First-principles data

1. InGaZnO4 with an amorphous structure, O atom (bonded to 3 In and 1 Zn; 3.75 Å from the defect) at interstitial H (charge +1; as a hydroxyl; nearest metals In at 2.5 Å, Ga at 2.6 Å, Ga at 2.7 Å, Zn at 2.7 Å and In at 3.0 Å): r²SCAN (remark: not checked against measurements; a learned potential made the glass; without the cell's charged background, about 0.2 eV higher per unit of positive charge; with the core hole its sign may differ) O 1s binding energy shift in the initial-state approximation, relative to the O mean in the pristine film 0.11 eV, initial-state ΔBE(O 1s) vs. the same atom without the defect 0.03 eV